When a neutral Sn vacancy (11-fold site) in Mg2Pd3Sn2 (space group R3m) (28-atom cell) is calculated with PBEsol, the density of states within about 0.4 eV of the Fermi energy is 0.332 states/eV per atom.

We ran optB88-vdW on Zr on the Ta site (site 1 of 2) in TaIr3 (space group R-3m) (1 in 12) and found that its density of states within about 0.4 eV of the Fermi energy is 0.431 states/eV per atom.

When MoFe4Pt (space group F-43m) is calculated with r²SCAN (remark: doubtful), the density of states within about 0.4 eV of the Fermi energy is 0.666 states/eV per atom, the spin polarization near the Fermi level is -26.54 % and the maximum site-projected spin moment is 2.608 μ_B.

When a neutral Sc vacancy in Sc3Pd2NiSn3 (space group P-62m) (27-atom cell) is calculated with BEEF-vdW, the density of states within about 0.4 eV of the Fermi energy is 0.465 states/eV per atom.

When SnSi3 (space group Pm) is calculated with r²SCAN, the density of states within about 0.4 eV of the Fermi energy is 0.103 states/eV per atom.

We ran vdW-DF2 on Cl substituting for O (next to 2 Ir and 1 W) in IrWO5 (space group Amm2) (1 in 20) and found that its density of states within about 0.4 eV of the Fermi energy is 0.357 states/eV per atom.

We ran r2SCAN+SOC on Sr2CaPt4Ga3 (space group P-4m2) and found that its density of states within about 0.4 eV of the Fermi energy is 0.461 states/eV per atom.

When Ge7Si4C3 (space group Cm) is calculated with HSEsol, the density of states within about 0.4 eV of the Fermi energy is 0.046 states/eV per atom.

We ran vdW-DF2 on a neutral Ca-on-Zn antisite defect in SrCaNiZn (space group R3m) (28-atom cell) and found that its density of states within about 0.4 eV of the Fermi energy is 0.701 states/eV per atom.

When Ir substituting for Pt (next to 3 Pt and 3 Te) in mitrofanovite Pt3Te4 (space group R-3m) (1 in 12) is calculated with r²SCAN, the density of states within about 0.4 eV of the Fermi energy is 0.334 states/eV per atom.

When a neutral Cr-on-Mg antisite in Mg2CrMn3S8 (space group R-3m) (28-atom cell) is calculated with PBEsol, the density of states within about 0.4 eV of the Fermi energy is 0.624 states/eV per atom, the spin polarization near the Fermi level is -50.65 %, the net spin magnetization integrated over the cell is 24.22 μ_B and the maximum site-projected spin moment is 3.012 μ_B.

When a neutral Te vacancy in Y8CTe3S3 (space group R-3m) (30-atom cell) is calculated with optPBE-vdW, the density of states within about 0.4 eV of the Fermi energy is 0.506 states/eV per atom.

When a neutral Te self-interstitial in Sc2TeSe (space group R-3m) (28-atom cell) is calculated with MS1, the density of states within about 0.4 eV of the Fermi energy is 0.557 states/eV per atom.

When ZnNbF6 (space group R-3) is calculated with SOGGA (remark: doubtful: the average over energy may be far from the value at the Fermi level itself, and can even change the other way), the density of states within about 0.4 eV of the Fermi energy is 0.979 states/eV per atom.

We ran HSE06 on Bi2O2Te (space group I4/mmm) and found that its density of states within about 0.4 eV of the Fermi energy is 0.024 states/eV per atom.

When Nb2CoSi2 (space group Immm) is calculated with LDA, the density of states within about 0.4 eV of the Fermi energy is 0.606 states/eV per atom.